Calculated properties

r2SCAN predicts that orthorhombic ordered RbPbCl1.5I0.5Br (#25) has a theoretical E_gap of 2.0 eV. PBEsol gives neutral antisite zirconium on the hafnium sublattice (site 1 of 2) in orthorhombic ordered Hf0.75Zr0.25O2 (#25) (24-atom host supercell, chemical potentials taken from the elemental phases) (remark: doubtful: it includes the strain energy of another functional's geometry) a formation energy of 0.0 eV.